Simulation summary

* hexagonal yttrium copper sulfide Y2Cu2S (space group P-6m2): LDA density of states within about 0.2 eV of the Fermi level 0.594 states/eV per atom